Computed values

At the r²SCAN+rVV10//rev-vdW-DF2 level, N₂(ads) on IrSi(011) (b < a < c setting) with outermost Si layer (remark: the same calculation in rev-vdW-DF2 missed its lab check) shows an E_ads (negative if bound) of -0.15 eV and a formation energy referenced to gas-phase NH₃ and H₂ of 1.84 eV.
According to HSE06 hybrid DFT, a boron atom occupying a magnesium lattice site in rock salt magnesium oxide (S = 1/2 center, net charge 0, symmetry ~C3v) has a combined contribution of all boron atoms to the net spin magnetisation of 0.66 electrons, a combined contribution of all magnesium atoms to the net spin magnetisation of 0.05 electrons and a combined contribution of all oxygen atoms to the net spin magnetisation of 0.28 electrons.
At the r2SCAN meta-GGA level, cubic C (carbon) (space group Fd3̄m) (tensile axis ∥ [100], all other σ_ij = 0) shows a transverse strain along [010] at 30% tensile strain of 1.5 %, a transverse strain along [010] at 32.5% tensile strain of 1.9 %, a transverse strain along [010] at 35% tensile strain of 2.4 %, a transverse strain along [010] at 37.5% tensile strain of 2.9 %, a transverse strain along [010] at 40% tensile strain of 3.5 % and a transverse strain along [010] at 42.5% tensile strain of 3.9 %.
According to rev-vdW-DF2, CHCHCHCHC adsorbed on Si-terminated PtSi(011) (axes b < a < c) (remark: the surface itself rearranges) has a shortest C–Si bond length between adsorbate and surface of 1.81 Å, a longest carbon-carbon bond length in the adsorbate of 1.42 Å and a d_max(C-H) within the adsorbate of 1.10 Å.
According to RPA@PBEsol//r²SCAN+rVV10, SiMe3Cl adsorbed on Si(100)-(2×1), with one H on each dimer atom (associative (non-dissociative) adsorption at 0.85 nm⁻²) (remark: not checked against measurements) has an adsorption energy E_ads (negative = exothermic) of -0.23 eV.
At the RPBE ΔSCF on r²SCAN+rVV10 geometries level, a C atom (bonded to 3 H and C; C-C 1.52 Å; one of 6 alike) of gaseous (tert-butylimido)tris(diethylamido)tantalum (Ta(NtBu)(NEt2)3) (gas phase, single molecule) (remark: its lab check passed, but lacked some of these elements) shows a C 1s CEBE (vs. vacuum, calibrated to one measured line) of 289.95 eV and a carbon 1s core-electron binding energy shift (ΔCEBE) from C bonded to 4 H in gaseous CH₄ of -0.89 eV.
At the r²SCAN+rVV10 level, a freestanding ZrO₂ membrane with (110) faces and 8 cation layers, derived from the monoclinic P21/c polymorph (adsorbate density 5 H₂O/39 Å² on each face) (remark: not checked against measurements; some molecules are loosely bound and turn easily; sensitive to the arrangement of H) shows a magnitude of the vacuum potential step across the slab of 0.00 eV and an IE shift vs. bare film (from bulk E_v, avg. of both faces) of 0.68 eV.
According to r²SCAN+rVV10, HCl-adsorbed a-HfO₂ (15.1 HCl/nm², initially bare surface) (surface area of 1.20 nm² per cell) (remark: a rebuilt layer, which a real surface needn't reach; one patch of a glass that a learned potential made) has a modification-induced vacuum level shift, measured against the potential deep inside the slab of 1.09 eV.